DFT results

Ge/Si(111) heterojunction with Pb on an interfacial Ge or Si site, 1.95×10¹⁴ per cm²; r²SCAN; energy of the substitutional solute deep inside the Ge region, relative to the primary interface site: 0.10 eV
Al in place of Si at the interface of SiO2 on Si(001), graded model, 1.69×10¹⁴ per cm²; HSE (remark: energies inside the insulator are largely the cost of charging the slab; an idealized interface; this method failed its lab check); energy of the substitutional solute deep inside the Si region, relative to the primary interface site: 0.88 eV; ΔE vs. main interface site (Si site, atomic layer 1 of Si): 0.00 eV
platinum substitution for tungsten at the WSi2(110)/Si(111) interface, 1.95×10¹⁴ per cm²; HSE (remark: another sort of site lies lower; the contact is strongly strained; a lone dopant may differ; an idealized interface; the same calculation in r2SCAN failed its lab check); energy difference ΔE for Si-site substitution in the first WSi2 atomic layer, measured from the main interface site: -1.14 eV; energy for W-site substitution in the second WSi2 atomic layer with respect to the main interfacial site: 0.00 eV; energy difference ΔE (W site in the bulk-like region of WSi2 minus main interfacial site): 1.88 eV
H as an interstitial at the interface of CoSi2(001) on Si(001), sevenfold, 1.69×10¹⁴ per cm²; HSE (remark: the contact is strongly strained; an idealized interface; the same calculation in r2SCAN failed its lab check); energy of an interstitial in bulk Si relative to the main interface site: 2.14 eV; energy of an interstitial at the interface relative to the main interface site: 0.00 eV; energy of an interstitial in bulk CoSi2 relative to the main interface site: 0.96 eV
NiSi(001)/Si(001) interface with Sn substituted for Si, 1.12×10¹⁴ per cm²; HSE (remark: the contact is strongly strained; an idealized interface; the same calculation in r2SCAN failed its lab check); energy of the substitutional solute deep inside the Si region, relative to the primary interface site: 0.66 eV; E_rel (substitutional, Si atomic layer 3, main interface site = 0): 0.32 eV; ΔE vs. main interface site (Si site, atomic layer 1 of Si): 0.00 eV; energy difference ΔE (Si site in the bulk-like region of NiSi minus main interfacial site): 1.10 eV
In0.5Al0.5As/InP(001) heterojunction with an interfacial Cl interstitial, 1.43×10¹⁴ per cm²; r²SCAN (remark: a nearly equal site gives another shift); energy of an interstitial in bulk InP relative to the main interface site: 0.73 eV; energy of an interstitial at the interface relative to the main interface site: 0.00 eV; energy of an interstitial in bulk In0.5Al0.5As relative to the main interface site: -0.09 eV
interfacial Ga_Si in the graded model of SiO2 on Si(001), 1.69×10¹⁴ per cm²; r²SCAN (remark: energies inside the insulator are largely the cost of charging the slab; an idealized interface; this method failed its lab check); energy difference ΔE (Si site in the bulk-like region of SiO2 minus main interfacial site): 4.78 eV
Bi incorporated on Ge or Si sites at the boundary between the Si0.5Ge0.5 layer and the underlying Si(001), 1.69×10¹⁴ per cm²; r²SCAN (remark: the alloy is an ordered stand-in); energy difference ΔE (Si site in the bulk-like region of Si0.5Ge0.5 minus main interfacial site): 0.07 eV; energy difference ΔE (Ge site in the bulk-like region of Si0.5Ge0.5 minus main interfacial site): 0.04 eV
Ge/Si(110) heterojunction with Al on an interfacial Ge or Si site, 1.59×10¹⁴ per cm²; r²SCAN; ΔE (substituting for Ge in Ge atomic layer 2, relative to the main interface site): 0.00 eV; energy of the substitutional solute deep inside the Ge region, relative to the primary interface site: -0.06 eV
C54-TiSi2(010)//Si(001) interface, Te on Si site, 1.35×10¹⁴ per cm²; HSE (remark: a nearly equal site gives another shift; the contact is strongly strained; an idealized interface; the same calculation in r2SCAN failed its lab check); energy of the substitutional solute deep inside the Si region, relative to the primary interface site: 2.26 eV; E_rel (substitutional, Si atomic layer 3, main interface site = 0): 0.03 eV; relative energy of a dopant substituting for Si in the 2nd atomic layer of C54 TiSi2 (main interface site = 0): 0.00 eV; substitutional impurity energy on the Si site in bulk C54-TiSi2, relative to the main interface site: 0.70 eV
zirconium substitution for nickel at the NiSi(101)/Si(111) interface, 1.95×10¹⁴ per cm²; HSE (remark: another sort of site lies lower; a lone dopant may differ; an idealized interface; the same calculation in r2SCAN failed its lab check); energy for Ni-site substitution in the second NiSi atomic layer with respect to the main interfacial site: 0.00 eV; energy difference ΔE (Ni site in the bulk-like region of NiSi minus main interfacial site): 2.39 eV
C54-TiSi2(010)/Si(001) interface with interstitial F, 1.35×10¹⁴ per cm²; HSE (remark: another sort of site lies lower; the contact is strongly strained; an idealized interface; the same calculation in r2SCAN failed its lab check); energy of an interstitial in bulk Si relative to the main interface site: 1.50 eV; energy of an interstitial at the interface relative to the main interface site: 0.00 eV; energy difference between the Ti-substitutional interface site and the main interface site (former minus latter): -0.73 eV; interstitial site energy in the bulk-like region of C54-TiSi2 with respect to the main interface site: 2.28 eV